DFT results

At the r2SCAN level, the Mg_Zn–Al_Ga pair in InGaZnO₄ in P2/m, monoclinic (ordered rows of gallium and zinc, defect charge 0) (remark: such values missed their lab check) shows an initial-state O 1s BE shift vs. pristine bulk (one atom, 0.9 Å from defect center) of -0.55 eV, an initial-state O 1s BE shift vs. pristine bulk (one atom, 2.4 Å from defect center) of -0.24 eV, an O 1s core-electron binding energy shift ΔCEBE referenced to defect-free bulk (initial-state model, mean of 2 atoms at a distance of 2.5 Å from the defect centre) of -0.25 eV, an initial-state O 1s BE shift vs. pristine bulk (one atom, 2.6 Å from defect center) of -0.24 eV, an O 1s binding energy shift from the defect-free crystal in the initial-state approximation, for one atom 2.7 Å from the defect centre (lower value of 2 site types at this distance) of 0.01 eV and an initial-state O 1s core-level binding energy shift relative to the pristine crystal for an atom 2.7 Å from the defect center (higher value of 2 inequivalent site types at that distance) of 0.10 eV. At the r²SCAN on r²SCAN+rVV10 geometries level, an O atom (in H3O3Si; bonded to H and O; accepting an H bond from O, donating an H bond to O) of the adsorbed product of the step O-SiH3* + O3 → O-SiH2(OOOH)* (earlier: SiH3(NiPr2) binds at O-H and loses NiPr2 as HNiPr2) on hydroxylated α-cristobalite SiO₂(101) (single silanols, 4.9 OH/nm²) (adsorbate coverage of 0.61 per nm²) (remark: the product may have lower forms; less sure, as electrons probably drifted into a level that the hole pulls down) shows a QTAIM charge of O in the presence of the core hole, including the hole's charge of -0.37 e and an increase in the adsorbate's Bader electron population with the core hole (an overestimate of the charge transfer) of 0.11.